Calculated properties

LaLuFe2O6 (space group R32) / LDA (remark: doubtful: it includes the strain energy of another functional's geometry) / excess enthalpy over a mechanical mixture of R-3c LaFeO3 and R-3c LuFeO3 15.75 meV per atom